According to scalar-relativistic r2SCAN, a neutral F atom interacting with a neutral Si atom in vacuum (lowest electronic state found, the interaction energy over the bare nuclei's repulsion) (remark: not checked against measurements) has a screening function Φ(R = 0.1 Å) of 0.523, a screening function Φ(R = 0.125 Å) of 0.459, a screening function Φ(R = 0.15 Å) of 0.407, a screening function Φ(R = 0.2 Å) of 0.327, a screening function Φ(R = 0.25 Å) of 0.261 and a screening function Φ(R = 0.3 Å) of 0.208.

At the r2SCAN level, Zn at the coincidence interface of Cu(111) with Ta-terminated trigonal Ta2N(0001) (one solute atom per 0.72 nm², matched at 13:9 surface cells, rotated by 13.9°, Ta2N strained by -1.2% and -1.2%) (remark: not checked against measurements; an idealized interface, with no sites tried inside the Ta2N) shows an E<sub>seg</sub> at the most favorable segregation site, relative to a substitutional site in bulk Cu (negative if bound) of -0.05 eV.

At the PBEsol level, w-Al<sub>0.67</sub>Sc<sub>0.33</sub>N:Y with Y at 8.33% of cation sites ((0001) film at +1% biaxial strain, one quasi-random Al28Sc16Y4N48 cell) (remark: not checked against measurements) shows a longitudinal sound velocity v<sub>33</sub>^D of 7.86 km s⁻¹.

At the r2SCAN ΔSCF level, the nearest metal to an H on metal at an O vacancy holding one H (charge -1; with two electrons trapped on metals) in amorphous InGaZnO4 (cooled at 270 K/ps) (remark: not checked against measurements; a learned potential made the glass; most sites may ionize in a larger cell; some sites aren't minima in HSE06; some sites include a lasting rearrangement of the glass; most sites are probably less stable than at charge +1) shows a Ga 2p XPS BE shift variability between sites where the probed atom is Ga (1 SD, n = 13) of 0.22 eV.

At the r2SCAN+rVV10 level, an unsupported (111) nanosheet comprising 5 cationic layers of orthorhombic Pca21-Hf<sub>0.5</sub>Zr<sub>0.5</sub>O<sub>2</sub> (polar axis c, Hf and Zr in alternate planes, with 1 × (F⁻ added on the positive face and H⁺ added on the negative face) per 45 Å² cell) (remark: not checked against measurements) shows a polar displacement at the film centre normalised to bulk, projected on the bulk polarisation direction of 103 %, an in-plane cation–anion polar displacement magnitude δ<sub>∥</sub> at the film center of 0.241 Å and a cation off-centering with respect to the anion sublattice in the middle of the film, toward the positive face of 0.177 Å.

According to transition-state theory on r2SCAN+rVV10, SnCl4 adsorbed on Si(100)-(2×1), with one H on each dimer atom (1.18 nm² cell, gas at 10 Pa) (remark: not checked against measurements) has a log10 θ<sub>eq</sub> of the intact molecule at 250 °C, neglecting reactions of -9.3.

According to rev-vdW-DF2 with HSE06 band edges, interstitial Na in InAl7N8 (space group Cm) (an ordered alloy, with the pure elements as reservoirs) (remark: a lower state may be missing; not checked against measurements) has a defect formation energy E^f for a mid-gap Fermi level of 3.69 eV and a favoured charge state with the Fermi energy at the middle of the band gap of 1 e.

At the scalar-relativistic LDA level, a neutral Mg atom interacting with a neutral Cs atom in vacuum (lowest electronic state found, classical scattering by the repulsive part of the potential, by centre-of-mass energy) (remark: not checked against measurements) shows a diffusion cross section at 100 eV of 4.29 Å², a diffusion cross section at 300 eV of 2.38 Å², a diffusion cross section at 1000 eV of 1.18 Å² and a diffusion cross section at 3000 eV of 0.554 Å².

According to LAK ΔSCF on r2SCAN geometries, an O atom (neighbours Ga at 1.87 Å (which has 4 O), Ga at 1.89 Å (4 O), Zn at 2.10 Å (4 O); 2.52 Å from the defect) at an O vacancy holding one H (charge -1; as H on metal; the missing O was bonded to 2 Ga and 1 Zn; nearest metals Zn at 1.2 Å, Ga at 1.8 Å, Ga at 2.2 Å, Zn at 3.1 Å and Zn at 3.6 Å) in amorphous In-Ga-Zn oxide (In:Ga:Zn = 1:3:2) (remark: not checked against measurements; a learned potential made the glass; metals trap two of the electrons, and in HSE06 such forms are almost never as stable as charge +1; includes a lasting rearrangement of the glass; without the cell's charged background, about 0.2 eV higher per unit of positive charge) has a ΔBE(O 1s) relative to the O mean in the defect-free film of 0.19 eV.

According to PBE0-D3(BJ), the gas-phase reaction GeF4 + H2S → GeF3(SH) + HF (remark: not checked against measurements) has a reaction enthalpy at 298 K of -5.8 kJ/mol and an entropy of reaction at 298 K and 1 bar of 16 J/(mol K).

According to ωB97M-V//ωB97X-D3(BJ), the gas-phase dissociative ionization e⁻ + BCl2(dmp) → BCl(dmp) + Cl⁺ + 2 e⁻ (dmp: 3-dimethylaminopropyl) (remark: not checked against measurements) has a thermochemical reaction threshold ΔE(0 K) of 18.17 eV.

At the transition-state theory on optB88-vdW//r2SCAN+rVV10 level, the reaction O-H* + HfCp(NMe2)3 → O-Hf(C5H5)(NMe2)2* + HNMe2 (HfCp(NMe2)3 = (cyclopentadienyl)tris(dimethylamido)hafnium) at a full inhibitor layer of acetic acid (bound by AcOH + OH* → C2H3O2* + H2O; 6.7 per nm²), less one molecule per cell, on OH-terminated amorphous HfO<sub>2</sub> (6.7 OH nm⁻²) (1.19 nm² cell, gas at 10 Pa) (remark: not checked against measurements; a surface atom is drawn up, over an unknown barrier; from a constrained structure, not a true saddle; one patch of a glass that a learned potential made; other bonds change too; the top may be a constrained point on the way into the layer; with estimated vibrations) shows a log10 of the backward rate constant (s⁻¹) at 250 °C of -9.4.